DFT results

| Formula | Symmetry | System | Method | Result |
|---|---|---|---|---|
| calcium-ferrite-type CaGa2O4 | #62 | temp. 600 K | r2SCAN | κ_ph 4.1 W m-1 K-1; lattice contribution to thermal conductivity in the isotopically pure limit 4.1 W m-1 K-1; lattice contribution to the thermal conductivity with 100 nm grains 3.6 W m-1 K-1; lattice heat diffusivity 1.1 mm²/s; volumetric specific heat at constant volume 3.76 MJ/(m³ K); heat-capacity-weighted anharmonic linewidth (% of frequency) 4.9 |
| KPO3NH3 (potassium hydrogen phosphoramidate) | #14 | negative charge carriers (e⁻) | r2SCAN + SOC | maximum power factor divided by relaxation time at 300 K 3.1 ×10¹⁰ W/(m K² s); maximum power factor divided by relaxation time at 600 K 8.7 ×10¹⁰ W/(m K² s); maximum power factor divided by relaxation time at 900 K 16 ×10¹⁰ W/(m K² s) |
| Cu2ZnGeSe2S2 | #31 | - | r2SCAN | RMS atomic displacement (S, a axis, 298 K) 0.098 angstrom; root-mean-square displacement of sulfur atoms along b at 298 K 0.094 angstrom; rms displacement of S along c at 298 K 0.089 angstrom |
| BaZnBi2 | #139 | - | HSE06 + SOC | S (undoped, 300 K) 38 μV K⁻¹; S (undoped, 600 K) 17 μV K⁻¹; S (undoped, 900 K) -5 μV K⁻¹ |